First-principles data

transition-state theory on rev-vdW-DF2//r2SCAN+rVV10 (no better than guessing on published processes) gives the initial uptake of dimethylbis(methylcyclopentadienyl)hafnium with no inhibitor on amorphous MoO3 with 4.1 OH per nm² (a model of molybdenum's native oxide) versus amorphous SiO2 with 4.1 OH per nm² (precursor at 10 Pa) (remark: this method missed its lab check on sticking probabilities; first steps on ideal surfaces, not a film's selectivity; one patch of a glass that a learned potential made; the slab has a lower form; this approach missed its lab check on selectivity; uptake on oxidised Mo is rough) a log10 of the uptake rate ratio, surface-oxidized Mo versus SiO2, 150 °C of 0.0, a log10 of the uptake rate ratio, surface-oxidized Mo versus SiO2, 250 °C of 0.1 and a log10 of the uptake rate ratio, surface-oxidized Mo versus SiO2, 350 °C of 0.2.